Simulation summary

| Crystal | Symmetry | System | Method | Remark | Surface energy [J/m²] |
|---|---|---|---|---|---|
| GaCu$_{2}$AgS$_{4}$ | Pmn2$_{1}$, no. 31 | (110) surface, 9.7 Å film | r2SCAN+SOC | doubtful: it includes the strain energy of another functional's geometry | 0.36 |
| SnRu$_{5}$Sc$_{6}$ | Immm, no. 71 | (001) surface, 13.5 Å film | PET-OMat-S (machine-learned potential) | - | 1.87 |
| ZnCr$_{4}$V$_{5}$ | P4/mmm, no. 123 | (110) surface, 6.2 Å film | PBEsol | - | 3.02 |
| CuPt$_{2}$Co$_{2}$ | Imm2, no. 44 | (010) surface, 7.2 Å film | HISS | doubtful: it includes the strain energy of another functional's geometry | 1.75 |
| Sr$_{2}$P | R$\bar{3}$m, no. 166 | (11$\bar{2}$0) surface, 11.1 Å film | PBEsol | - | 0.60 |
| HgMgSe$_{2}$ | Pna2$_{1}$, no. 33 | (100) surface, 11.1 Å film | PBEsol | - | 0.29 |
| Al$_{5}$Ti | C2/m, no. 12 | (010) surface, 17.1 Å film | LDA | doubtful: it includes the strain energy of another functional's geometry | 1.00 |
| Cr$_{4}$Mo$_{2}$V$_{3}$ | P$\bar{3}$m1, no. 164 | (10$\bar{1}$0) surface, 14.4 Å film | PBEsol | - | 3.56 |
| Sn$_{2}$OFBr | Cmme, no. 67 | (110) surface, 7.7 Å film | LDA | doubtful: it includes the strain energy of another functional's geometry | 0.51 |
| Ga$_{2}$Ag$_{2}$MgSr | P$\bar{3}$m1, no. 164 | (11$\bar{2}$0) surface, 9.0 Å film | r2SCAN | - | 0.87 |
| CoTi$_{3}$S$_{6}$ | R$\bar{3}$, no. 148 | (11$\bar{2}$0) surface, 5.7 Å film | HSE06 | doubtful: it includes the strain energy of another functional's geometry | 0.62 |
| V$_{2}$Se$_{3}$ | P$\bar{1}$, no. 2 | (100) surface, 12.3 Å film | r2SCAN | not the ground state | 0.85 |
| Cd$_{2}$MgSTe$_{2}$ | P3m1, no. 156 | (11$\bar{2}$0) surface, 6.6 Å film | PET-MAD-S 1.6+D3(BJ) (machine-learned potential) | - | 0.45 |
| W$_{2}$Ca$_{3}$N$_{6}$ | I4/mmm, no. 139 | (101) surface, 11.4 Å film | r2SCAN | - | 1.05 |
| Ni$_{4}$S | P$\bar{4}$2$_{1}$c, no. 114 | (001) surface, 5.0 Å film | r2SCAN | - | 1.43 |
| CuWTa$_{2}$ | P4/mmm, no. 123 | (110) surface, 9.2 Å film | HSE06 | doubtful: it includes the strain energy of another functional's geometry | 2.66 |
| PtMo$_{4}$Ta$_{5}$ | P4/mmm, no. 123 | (101) surface, 9.5 Å film | EAM (force field) | - | 2.47 |
| Co$_{4}$MgGe$_{6}$ | I$\bar{4}$2m, no. 121 | (100) surface, 9.1 Å film | PBEsol | - | 1.96 |
| Y3GeTe2 | Immm | (100) surface, 4.2 Å film | HSE06 | doubtful: it includes the strain energy of another functional's geometry | 0.91 |
| Sn$_{2}$AuNi$_{2}$Sb$_{2}$ | R$\bar{3}$m, no. 166 | (10$\bar{1}$1) surface, 7.3 Å film | SevenNet-0 (machine-learned potential) | - | 0.37 |
| Hg$_{5}$S$_{2}$Te$_{3}$ | I$\bar{4}$m2, no. 119 | (100) surface, 6.7 Å film | r2SCAN | doubtful: the cell's symmetry or starting geometry may have kept it from a lower structure | 0.18 |
| Li2CaGe | Fm-3m | (110) surface, 13.9 Å film | SCAN+rVV10 | doubtful: it includes the strain energy of another functional's geometry | 0.90 |
| InAg$_{2}$Au$_{3}$ | P2/m, no. 10 | (001) surface, 6.4 Å film | HSE06 | doubtful: it includes the strain energy of another functional's geometry | 0.74 |
| AlZn$_{2}$Ba | R$\bar{3}$m, no. 166 | (11$\bar{2}$0) surface, 6.6 Å film | HSE06 | doubtful: it includes the strain energy of another functional's geometry | 0.61 |